Calculated properties

gas-phase insertion TaH3Cp2 + SiF2 → TaH2(SiHF2)Cp2 by ωB97X-D3(BJ) => Hirshfeld charge on Ta in the product 0.23 e, Hirshfeld charge on Si in the product 0.28 e